Computed values

| Compound | Symmetry | Case | Theory | d(Ge–Ge) (most elongated Ge–Ge bond, tensile strain ε = 12.5%) [Å] | d(Ge–Ge) (most elongated Ge–Ge bond, tensile strain ε = 15%) [Å] | d(Ge–Ge) (most elongated Ge–Ge bond, tensile strain ε = 17.5%) [Å] | d(Ge–Ge) (most elongated Ge–Ge bond, tensile strain ε = 18.6%) [Å] | d(Ge–Ge) (most elongated Ge–Ge bond, tensile strain ε = 20%) [Å] | d(Ge–Ge) (most elongated Ge–Ge bond, tensile strain ε = 22.5%) [Å] |
|---|---|---|---|---|---|---|---|---|---|
| germanium | Fd-3m, cubic | ordered substitutional alloy with Al occupying 1/16 of the Ge sites, charge-neutral Ge15Al cell with F-43m symmetry, under [111] uniaxial tensile stress, remaining stresses zero | r²SCAN | 2.726 | 2.803 | 2.889 | 2.935 | 2.994 | 3.117 |